Calculated properties

formula & system & theory & remark & shortest B-Mo distance [Å] & Bader charge of the B solute [e] & expansion normal to the boundary, relative to the clean one [Å] \\
\hline
B at the Σ9 (221)[1-10] symmetric tilt grain boundary in bcc Mo & interstitial, 3.36 solute atoms per nm² & DFT (r2SCAN) & the solute changed the boundary's structure & 2.25 & -0.89 & 0.17 \\